LaPdGaN (P4/nmm, #129) / r2SCAN / modulus of rigidity (G): 50.9 GPa / modulus of elasticity in tension: 134 GPa / Poisson coefficient: 0.32 / mass density: 7.77 g/cc / bulk modulus: 121 GPa / A^U: 0.69
Y2RhPt3Si4 (P-4m2, #115) / r2SCAN / density of states at the Fermi level: 0.43 per eV per atom
ZnV3O(PO4)3 (P21, #4) / r2SCAN+U / b-axis hole mass m_h,b: 5.0 m₀
LaHSe (P63/mmc, #194) / r2SCAN / NN La–H separation: 2.38 Å / NN La–Se separation: 3.12 Å
ScIr6Si4 (P-6m2, #187) / r2SCAN / interband ε_2 averaged over 800–2500 nm: 27
Ni2Pd3Zn (Cmmm) / r2SCAN / total magnetic moment per atom: 0.38 Bohr magnetons per atom
CrRh2 (P63/mmc) / r2SCAN / total magnetic moment per atom: 0.00 Bohr magnetons per atom
KYI4 (C2/m, #12) / r2SCAN+rVV10 / electron effective mass along [010]: 0.35 m₀ / electron effective mass m_e* at 2° from a: 1.4 m₀ / electron effective mass at 2° from c*: 33 m₀